Simulation summary

When LaCu₂Ge₂ in I4/mmm is calculated with WC, the enthalpy of formation is -0.60 eV per atom.
When HfPtSi in F4̄3m is calculated with DFT-LDA, the enthalpy of formation is -1.06 eV per atom.